Simulation summary

Calculations on NaZn2Ge2 [#139] (uniaxial [001] strain of +1%) with GGA-PBEsol yield a frequency of the lowest Γ-point optical mode (negative values denote imaginary frequencies) of 53.39 cm^-1.